[DFT (PBEsol)] CoAgGe2 (space group Pmn21): formation energy from the elements = 0.05 eV atom⁻¹
[AM05] CSiO4 (space group F-43m): formation energy from the elements = -1.65 eV atom⁻¹
[PET-OMat-S (machine-learned potential)] GeBi2Sb2Te7 (space group P3m1) (remark: doubtful: it includes the strain energy of another functional's geometry): formation energy from the elements = -0.16 eV atom⁻¹
[DFT (PBE)] GaAlO3 (space group R3c) (remark: doubtful: it includes the strain energy of another functional's geometry): formation energy from the elements = -2.37 eV atom⁻¹
[DFT (PBE)] ordered Ta0.25Nb0.75P (space group C2) (remark: doubtful: it includes the strain energy of another functional's geometry): formation energy from the elements = -1.02 eV atom⁻¹
[PET-MAD-S 1.6 (machine-learned potential)] ordered MgS0.75Te0.25 (space group P3m1): formation energy from the elements = -1.49 eV atom⁻¹
[DFT (PBE)] NbN (space group Fm-3m) (remark: doubtful: it includes the strain energy of another functional's geometry): formation energy from the elements = -0.97 eV atom⁻¹; vs experiment: NbN (hexagonal): formation enthalpy = -56.8 kcal/mol
[rev-vdW-DF2] VReSe4 (space group P-6m2) (remark: doubtful: it includes the strain energy of another functional's geometry): formation energy from the elements = -0.42 eV atom⁻¹
[DFT (PBE)] NbTi3Si4 (space group Pmmm) (remark: doubtful: it includes the strain energy of another functional's geometry): formation energy from the elements = -0.48 eV atom⁻¹
[optB86b-vdW] Rb4PCl (space group P-6m2) (remark: doubtful: it includes the strain energy of another functional's geometry): formation energy from the elements = -0.82 eV atom⁻¹
[DFT (PBEsol)] NaSrIn3P4 (space group P-43m): formation energy from the elements = -0.26 eV atom⁻¹
[DFT (PBE)] LiBaLaTeO6 (space group F-43m) (remark: doubtful): formation energy from the elements = -2.28 eV atom⁻¹
[DFT (PBE)] Sr2ZrTiO6 (space group Fm-3m) (remark: doubtful: it includes the strain energy of another functional's geometry): formation energy from the elements = -3.20 eV atom⁻¹
[SevenNet-l3i5 (machine-learned potential)] ordered AlP0.5Sb0.5 (space group R-3m): formation energy from the elements = -0.14 eV atom⁻¹
[PET-OMat-S (machine-learned potential)] CoNiSn2 (space group Pnnm): formation energy from the elements = -0.14 eV atom⁻¹
[r2SCAN+rVV10] Nb2RuPt (space group P4/mmm) (remark: doubtful: it includes the strain energy of another functional's geometry): formation energy from the elements = -0.44 eV atom⁻¹